Computed values

Within DFT-r2SCAN, MnRh3Ga4 in P4/mmm is found to have an average net Bader charge per Mn atom of 0.30 e, an average net Bader charge per Rh atom of -0.68 e and an average net Bader charge per Ga atom of 0.44 e.

RbAu2F7 in C2/c was studied in DFT-r2SCAN, where its average atomic basin volume of rubidium from Bader analysis equals 27.0 Å3, its average atomic basin volume of gold from Bader analysis equals 17.9 Å3 and its average atomic basin volume of fluorine from Bader analysis equals 15.6 Å3.

Hf3CAs in Cmcm was studied in DFT-r2SCAN, where its calculated band-gap energy (incl. SOC) equals 0.00 eV.

Within DFT-HSE06, La6SnO12 in P-1 is found to have a calculated min. direct gap of 0.24 eV.

FeBO3 in Pnma was studied in r2SCAN+U, where its maximum sphere-projected spin moment equals 4.02 μ_B, its avg. spin splitting (VBM − 1 eV to VBM) equals 0.044 eV, its average spin splitting within 1 eV above the conduction band minimum equals 0.012 eV and its energy difference E_non-AM − EAM between the most stable non-altermagnetic and altermagnetic orders equals 16 meV per magnetic atom. Experimentally, FeBO3 (R-3c) has an ordered moment of 4.7 μB (for Fe, 77 K).

Co15Fe2Zr2 in R-3m was studied in DFT-r2SCAN, where its calculated electronic band gap equals 0.0 eV.

Sn3BaTe4 in Cmmm was studied in r2SCAN+rVV10, where its energy separation between the two highest valence bands equals 1.04 eV.

Within DFT-r2SCAN, LaRhAuSn2 in P4/nmm is found to have an electronic density of states at the Fermi level N(EF) of 0.48 per eV per atom.

Within DFT-r2SCAN, SnPd4Y2Ge3 in P-4m2 is found to have an ε2 at 3 eV excluding the intraband (Drude) term of 8.9 and an ε2 at 5 eV excluding the intraband (Drude) term of 7.3.

FeMo2Ta3 in P4/mmm was studied in r2SCAN with spin–orbit coupling, where its magnetic anisotropy constant K equals 3.56 MJ/m³ and its MAE equals 2.1 meV per magnetic atom.

Within DFT-r2SCAN, Ir3Rh2La2B4 in Fmmm is found to have a free-carrier plasma frequency of 2.80 eV, a vF,rms of 3.63 ×10⁵ m/s, a ρλ of 24.7 ×10⁻¹⁶ Ω m², a smallest intraband plasma frequency of 1.78 eV, a maximum plasma energy ħω_p of 3.90 eV and a ρλ along the most favorable axis of 13.7 ×10⁻¹⁶ Ω m².

Within DFT-r2SCAN, NaLiSb2S4 in C2 is found to have an E_above_hull of 14 meV atom⁻¹, a cohesive energy Ec of 3.23 eV atom⁻¹, a crystal density of 3.60 g cm⁻³ and a heat of formation with spin-orbit effects included of -0.777 eV atom⁻¹.

C4H4CuO6 in P2_12_12 was studied in r2SCAN+rVV10, where its average net Bader charge per Cu atom equals 1.29 e, its average net Bader charge per H atom equals 0.39 e, its average net Bader charge per C atom equals 1.10 e and its average net Bader charge per O atom equals -1.21 e.

ScLa5Se6 in C2/m was studied in r2SCAN+rVV10, where its La-5d N(EF) per eV per La atom equals 0.87, its La-4f N(EF) per eV per La atom equals 0.22, its Sc-3d N(EF) per eV per Sc atom equals 1.28 and its Se-4p N(EF) per eV per Se atom equals 0.070.

Ca3Te2 in R-3m was studied in r2SCAN+rVV10, where its atomic volume equals 36 Å^3/atom.

Within DFT-r2SCAN, Ga4Ag8Mg in C2/m is found to have a principal component of the electric field gradient at the magnesium site of -0.22 ×10²¹ V/m², an EFG asymmetry (Mg) of 0.30, a size of the Mg NMR quadrupolar coupling CQ of 1.05 MHz and a highest nuclear quadrupole resonance frequency of magnesium of 0.308 MHz.